Simulation summary

r2SCAN+rVV10 gives a Cl atom (bonded to B; one of 3 alike) of intact adsorbed BCl3 on Si(100)-2×1 surface saturated with H–Si–Si–OH dimers, all oriented the same way within a row (coverage 0.85 per nm²) (remark: at best metastable, as a reacted form is lower) a bond length Cl-B of 1.85 Å and a height above the adsorbate-free surface's top heavy atom of 0.5 Å.
r2SCAN-D4//ωB97X-D3(BJ) gives F-atom loss on electron ionization of gaseous WF<sub>5</sub>(OH) (products: WF<sub>4</sub>(OH)⁺ + F + 2 e⁻) (remark: not checked against measurements) a thermochemical threshold energy at 0 K of 13.35 eV.
optB88-vdW//rev-vdW-DF2 predicts that the dissociation of adsorbed EtCpH into adsorbed EtCp and H on Rh(111) (EtCpH: 1-ethylcyclopentadiene) (remark: the same calculation in rev-vdW-DF2 missed its lab check) has an activation barrier from the adsorbed reactant of 0.40 eV and an energy of the transition state relative to the gas-phase reactant of -1.96 eV.
r2SCAN on r2SCAN+rVV10 geometries gives the 6-cation-layer unsupported (001) slab of anatase TiO<sub>2</sub> (space group I41/amd) (in-plane lattice relaxed, with areas as cut, bare) (remark: not checked against measurements) a surface energy (mean of both faces) of 0.94 J/m² and a magnitude of the difference between its faces' vacuum levels of 0.00 eV.